| Crystal | Space group | System | Theory | Remark | Result |
|---|---|---|---|---|---|
| cobalt aluminide | Pm-3m | antisite disorder, LRO parameter S = 0.00 (S = 1 ordered, S = 0 random), ferromagnetic starting moments, static lattice, direction-averaged | LDA + Kubo-Greenwood on PBEsol geometries | not checked against measurements; the lattice partly rebuilt itself on relaxing; a cell changed shape, which a film might not allow | spin-resolved residual resistivity for spin aligned with the starting magnetization 260 μΩ-cm; spin-resolved residual resistivity for spin opposite to the starting magnetization 370 μΩ-cm |
| SiHCl2/CO-covered δ-Ni2Si(100) (b < a < c, Ni-terminated, 5.7 CO/nm²) | - | 1.05 nm² surface supercell | rev-vdW-DF2 | the layer rearranges into a higher form than its reference, and a lower one may exist | total net Bader charge summed over the adsorbate atoms 0.02 e; work function shift upon adsorption -0.01 eV; highest harmonic vibrational frequency of the adsorbate 2178 1/cm |